When a rhombohedral Au1 Ca4 Pd2(10-11) slab (R-3m) (12.7 Å film) is calculated with DFT-r2SCAN, the surface energy γ is 0.78 J/m2. We ran DFT-r2SCAN on a neutral F interstitial in LiSrCrF6 (P312) (27-atom cell, from the pure elements) and found that its formation energy is -0.56 eV. We ran DFT-PBEsol on a monoclinic C3 Mo2 W4(010) slab (Cm) (18.0 Å film) and found that its density of electronic states g(E) within roughly 0.2 eV on either side of the Fermi level is 0.655 states/eV per atom. When a slab model of the (0001) surface of Li2 Ni1 O2 (about 10 Å thick) is calculated with DFT-r2SCAN, the maximum spin magnetic moment on a single atom is 1.621 μB.